DFT results

We ran HSE06 on a C–C defect pair (CN–CN) in wurtzite AlN (charge +1, spin 1/2, about Cs symmetry, nucleus: Al with 4 N at 1.88 to 1.90 Å, 4.92 Å from the atom with the most spin, mean of 2 alike) (remark: this charge is never the stable one) and found that its e²qQ/h of ²⁷Al is 1.71 MHz, its η_Q is 0.74, its spin density integrated over the atom's Voronoi cell is 0.003 electrons, its site-projected net spin of s character (PAW sphere) is 0.001 electrons and its atomic p spin population ρ_p (PAW sphere) is 0.001 electrons.